Simulation summary

According to PW91, a (110) slab of Ga2PAs (space group Pmc2_1) (6.9 Å slab) has a CBM depth below vacuum of 3.85 eV. At the MS2 level, a (001) slab of SnGeO4 (space group I4_1/a) (5.4 Å slab) shows a CBM depth below vacuum of 6.19 eV. According to DFT-PBE, a (0001) slab of AlGaO3 (space group R-3) (17.9 Å slab) has a CBM depth below vacuum of 2.99 eV. At the DFT (r2SCAN) level, the (010) surface of Ta2O5 (space group Cmmm) (19.5 Å film) shows a CBM depth below vacuum of 4.53 eV. As measured, Ta2O5 (phase not stated) has an electron affinity of 3.3 eV.